{"compound": "Cd solute atom in the Σ7 (321)/[-111] symmetric tilt GB in face-centred cubic Al", "system": "solute swapped for an Al atom 1.2 Å from the plane of the boundary, one per 1.19 nm² of boundary area", "method": "r2SCAN meta-GGA", "remark": "this method missed its lab check", "E_seg vs. substitutional solute in bulk Al (E_seg < 0: segregation favored) [eV]": -0.34}